Calculations on Co2Ir [P-6m2] with PET-OMat-S (machine-learned potential) (remark: not the ground state; without LO-TO splitting) yield a maximum zone-center phonon frequency (no LO-TO splitting) of 280 cm⁻¹.
With SevenNet-0+D3(BJ) (machine-learned potential), we obtain for Ba4BiTaO8 [Cmmm] (remark: without LO-TO splitting) a maximum zone-center phonon frequency (no LO-TO splitting) of 769 cm⁻¹.
With DFT (LDA), we obtain for tetragonal Cd2SbI [I-42d] a V/N of 35.8 A^3/atom.
Calculations on orthorhombic Nb3CuAu2Zn6 [Cmmm] with DFT-r2SCAN yield a ΔEf of -0.16 eV per atom.
Calculations on tetragonal BaSnN2 [I-42d] with WC yield a calculated energy gap of 1.41 eV.
With DFT-r2SCAN, we obtain for tetragonal FeAsSiO [P4mm] (remark: not the ground state; doubtful: the run may have ended in a false, metastable or unconverged electronic or spin state) a lowest Γ-point phonon frequency excluding acoustic modes (imaginary reported as negative) of -631.9 cm⁻¹.
Calculations on trigonal BaCaAu2P2 [P-3m1] with DFT-PBEsol yield an elastic modulus C44 of 34.48 GPa, a VRH Poisson's ratio of 0.275, an aggregate compressional wave velocity VP of 3.964 km s⁻¹, an isotropic aggregate VS of 2.207 km s⁻¹ and an elastic-constant Debye temperature TD of 259.7 K.
With DFT-HSE06, we obtain for monoclinic NbW4Mo [C2/m] (remark: without LO-TO splitting) a maximum zone-center phonon frequency (no LO-TO splitting) of 279 cm⁻¹.
With rev-vdW-DF2, we obtain for trigonal HfTiSe2Te2 [P-3m1] (remark: without LO-TO splitting) a maximum zone-center phonon frequency (no LO-TO splitting) of 262 cm⁻¹.
Calculations on monoclinic PbGe [Cm] (on the lattice of SnGe) with DFT-r2SCAN yield a lowest Γ-point phonon frequency excluding acoustic modes (imaginary reported as negative) of 13.41 cm⁻¹.
With DFT-HSE06, we obtain for NaZnSO4F [C2/c] a ΔEf of -1.87 eV per atom.
With sX-LDA, we obtain for triclinic MgZnCdSe2Te [P1] (remark: doubtful: it includes the strain energy of another functional's geometry) a ΔE_mix vs. Cm MgZn2Se2Te and Cm MgCd2Se2Te of 1.399 meV atom⁻¹.
With DFT (LDA), we obtain for monoclinic PtCuZn4 [C2/m] a D(E) averaged from about 0.2 eV below to about 0.2 eV above EF of 0.302 states/eV per atom.
With r2SCAN+D3(BJ)-ATM, we obtain for orthorhombic CsZn2GaSe4 [I222] a hole conductivity effective mass (directional harmonic mean) of 1.009 mₑ.
Calculations on monoclinic PbMg4Te2Se3 [Cm] with DFT-r2SCAN yield a bulk modulus B of 36 GPa.
Calculations on tetragonal Ba2MgSe2Cl2 [I4/mmm] with r2SCAN+rVV10+SOC yield a calculated energy gap of 2.48 eV.